Calculated properties

According to ωB97M-V without VV10//ωB97X-D3(BJ), gaseous Cr(CO)5(NH3) (name: amminepentacarbonylchromium) (remark: not checked against measurements) has an orientationally averaged static electronic polarizability of 18.2 Å^3.

According to ωB97M-V without VV10//ωB97X-D3(BJ), gaseous NbCl4(NHtBu) (name: (tert-butylamido)tetrachloroniobium) (remark: not checked against measurements) has an orientationally averaged static electronic polarizability of 24.3 Å^3.

At the ωB97M-V without VV10//ωB97X-D3(BJ) level, gaseous LaCl2(NEt2) (name: dichloro(diethylamido)lanthanum) (remark: not checked against measurements) shows an orientationally averaged static electronic polarizability of 19.9 Å^3.

At the ωB97M-V without VV10//ωB97X-D3(BJ) level, gaseous W(CO)4(NMe3) (name: tetracarbonyl(trimethylamine)tungsten) (remark: not checked against measurements) shows an orientationally averaged static electronic polarizability of 23.5 Å^3.

According to ωB97M-V without VV10//ωB97X-D3(BJ), gaseous Fe(acac)3 (name: tris(acetylacetonato)iron) (remark: not checked against measurements) has an orientationally averaged static electronic polarizability of 36.9 Å^3.

At the ωB97M-V without VV10//ωB97X-D3(BJ) level, gaseous BMe2(NiPr2) (name: (diisopropylamino)dimethylborane) (remark: not checked against measurements) shows an orientationally averaged static electronic polarizability of 18.2 Å^3.

According to ωB97M-V without VV10//ωB97X-D3(BJ), gaseous SeH(NEt2) (name: (diethylamido)hydridoselenium) (remark: not checked against measurements) has an orientationally averaged static electronic polarizability of 13.3 Å^3.